Calculated properties

C4H2N2S4 (P21/c), at 4.5 GPa by r2SCAN+rVV10 => volume 11.7 Å³ per atom